We ran optB86b-vdW on Y2Rh2In intermetallic (space group Immm) and found that its density of states within about 0.2 eV of the Fermi level is 0.626 states/eV per atom.
We ran EV93 on CuPbAsO4 (space group P-1) and found that its computed smallest direct gap is 2.261 eV.
When Rb4HCl2Br (space group P2/m) (uniaxial [100] strain of -1%) is calculated with G0W0+BSE, the binding energy of the lowest direct exciton is 1.418 eV, the energy of the lowest bright exciton is 5.135 eV and the refractive index at 589 nm with excitons is 1.626.
We ran AM05 on Hf3TaCN3 (space group P3m1) and found that its computed band gap is 0.00 eV.
When the copper lead antimonide CuPbSb (space group P213) is calculated with HSE06, the formation energy is 0.11 eV per atom.
We ran r2SCAN on FeCu4S4 (space group I-42m) (at 3 GPa) and found that its lattice constant a is 5.277 Å, its lattice constant c is 10.41 Å, its density is 5.020 g/cm³, its mean distance to the nearest neighbour is 2.264 Å, its shortest distance from Cu to its first shell of neighbours is 2.257 Å and its longest distance from Cu to its first shell of neighbours is 2.281 Å.
When the vanadium zirconium nitride V2ZrN (space group Cmmm) is calculated with MACE-MPA-0 (machine-learned potential), the formation energy is -0.73 eV per atom.
When Ba2CuZn intermetallic (space group R3m) (pressure: 1.5 GPa) is calculated with PBEsol, the density of states within about 0.2 eV of the Fermi level is 0.839 states/eV per atom and the mean Fermi velocity is 3.930 10⁵ m/s.
We ran WC on Ti3Mo2Zn intermetallic (space group Cmmm) and found that its density of states within about 0.2 eV of the Fermi level is 0.912 states/eV per atom.
When Ni2RhAl (space group P4/mmm) (on the lattice of Pt2RhAl) is calculated with r2SCAN, the lowest optical phonon at the zone centre (negative if imaginary) is 114.5 cm⁻¹.
When Pb4GeSn3 (space group P2) is calculated with PBEsol (remark: without LO-TO splitting), the highest zone-center phonon is 187 cm⁻¹.
When In2Ga2AsBi3 (space group Pmm2) (with the lattice vectors of In2Ga2AsSb3) is calculated with rev-vdW-DF2, the density of states within about 0.2 eV of the Fermi level is 0.100 states/eV per atom.